{"formula": "(11-20)-oriented rhombohedral As₄Ga₄SZn surface", "sg": "R3m, #160", "case": "4.0 Å thick", "xc": "r2SCAN+D3(BJ)-ATM", "CBM depth below vacuum [eV]": 3.58}
{"formula": "monoclinic La₄PtS₂Se", "sg": "P2/m, #10", "case": "P_S (site 1 of 2), 1-in-8 replacement", "xc": "DFT-r2SCAN", "lattice parameter a [Å]": 7.426, "unit cell dimension b [Å]": 4.181, "cell parameter along the c axis [Å]": 7.458, "avg. dopant–NN distance (6 neighbors) [Å]": 2.948, "change in cell volume per atom [%]": 0.474}
{"formula": "(010)-oriented monoclinic AgAu₄Sn surface", "sg": "C2/m, #12", "case": "13.2 Å thick", "xc": "r2SCAN+SOC", "remark": "doubtful: it includes the strain energy of another functional's geometry", "surface formation energy [J/m^2]": 1.02}
{"formula": "trigonal AgCo₂", "sg": "P-3m1, #164", "xc": "MACE-MPA-0 (machine-learned potential)", "cell volume per atom [A^3/atom]": 13.4}